MoB₂ [P6₃/mmc, hexagonal] by PW91 -> mean density of states in a window of roughly ±0.4 eV centred on E_F 0.268 states/eV per atom
PdPtGeSi [Pm, monoclinic], (1,1) superlattice by r²SCAN -> mean density of states in a window of roughly ±0.4 eV centred on E_F 0.254 states/eV per atom
FeCo₂Ni [P3m1, trigonal] by GGA-PBEsol -> mean density of states in a window of roughly ±0.4 eV centred on E_F 1.070 states/eV per atom, spin polarization near the Fermi level -34.81 %, maximum site-projected spin moment 2.272 Bohr magnetons
HfTiNb₂N₄ [P2/m, monoclinic] by r²SCAN -> mean density of states in a window of roughly ±0.4 eV centred on E_F 0.397 states/eV per atom
AgAuYTlO4 [P-6m2], 2 + 2 superlattice by AM05 (remark: doubtful) -> mean density of states in a window of roughly ±0.4 eV centred on E_F 0.104 states/eV per atom
MgInNb₆ [P4̄m2, tetragonal], (2,2) superlattice by GGA-PBE (remark: doubtful: the average over energy may be far from the value at the Fermi level itself, and can even change the other way) -> mean density of states in a window of roughly ±0.4 eV centred on E_F 1.281 states/eV per atom
WMoNi₆ [P6̄m2, hexagonal] by DFT-LDA -> mean density of states in a window of roughly ±0.4 eV centred on E_F 0.948 states/eV per atom
TaNbSeSTe2 [P3m1], 2 + 2 superlattice by DFT-LDA (remark: doubtful: the average over energy may be far from the value at the Fermi level itself, and can even change the other way) -> mean density of states in a window of roughly ±0.4 eV centred on E_F 0.725 states/eV per atom
CoZnOTe [P3m1] by GGA-PBE -> mean density of states in a window of roughly ±0.4 eV centred on E_F 0.688 states/eV per atom, spin polarization near the Fermi level -75.86 %, maximum site-projected spin moment 2.056 Bohr magnetons
TaTiNb₂C₂ [P3m1, trigonal], (2,2) superlattice by vdW-DF-cx -> mean density of states in a window of roughly ±0.4 eV centred on E_F 0.594 states/eV per atom
LiMg [P3̄m1, trigonal], (4,4) superlattice by DFT-LDA -> mean density of states in a window of roughly ±0.4 eV centred on E_F 0.426 states/eV per atom
TiZrN2 [P-6m2] by optB88-vdW -> mean density of states in a window of roughly ±0.4 eV centred on E_F 0.301 states/eV per atom
Zr₃O [P6₃22, hexagonal] by GGA-PBEsol -> mean density of states in a window of roughly ±0.4 eV centred on E_F 0.688 states/eV per atom
TiAl [P6̄m2, hexagonal], (1,1) superlattice by AM05 (remark: doubtful: the average over energy may be far from the value at the Fermi level itself, and can even change the other way) -> mean density of states in a window of roughly ±0.4 eV centred on E_F 1.059 states/eV per atom
Mn₂Cu₂Cd₂AlIn [P4mm, tetragonal], (2,2) superlattice by DFT-LDA -> mean density of states in a window of roughly ±0.4 eV centred on E_F 0.525 states/eV per atom
YScIn [P3m1, trigonal], (2,2) superlattice by GGA-PBE (remark: doubtful) -> mean density of states in a window of roughly ±0.4 eV centred on E_F 1.113 states/eV per atom
IrNiCu₂ [P3m1, trigonal] by DFT-LDA -> mean density of states in a window of roughly ±0.4 eV centred on E_F 1.101 states/eV per atom, maximum site-projected spin moment 0.000 Bohr magnetons
TaNbCN [P3m1] by GGA-PBE -> mean density of states in a window of roughly ±0.4 eV centred on E_F 0.504 states/eV per atom
Ta₂N [R3̄m, rhombohedral] by GGA-PBEsol -> mean density of states in a window of roughly ±0.4 eV centred on E_F 0.581 states/eV per atom
Cd₄MgZnN₄ [P4/nmm, tetragonal], (2,2) superlattice by GGA-PBEsol -> mean density of states in a window of roughly ±0.4 eV centred on E_F 0.179 states/eV per atom
Mn₂Ni₂SeSTe₂ [P3m1, trigonal], (1,1) superlattice by revTPSS (remark: doubtful) -> mean density of states in a window of roughly ±0.4 eV centred on E_F 0.417 states/eV per atom, spin polarization near the Fermi level 39.10 %, maximum site-projected spin moment 3.915 Bohr magnetons
ZrTi [P6̄m2, hexagonal], (1,1) superlattice by revPBE -> mean density of states in a window of roughly ±0.4 eV centred on E_F 1.294 states/eV per atom
FeMnB₂ [Pmn2₁, orthorhombic] by TPSS -> mean density of states in a window of roughly ±0.4 eV centred on E_F 0.538 states/eV per atom, spin polarization near the Fermi level -42.10 %, maximum site-projected spin moment 1.837 Bohr magnetons
L10 NiPd [P4/mmm, tetragonal], (1,1) superlattice by GGA-PBE -> mean density of states in a window of roughly ±0.4 eV centred on E_F 1.473 states/eV per atom, spin polarization near the Fermi level -57.99 %, maximum site-projected spin moment 0.795 Bohr magnetons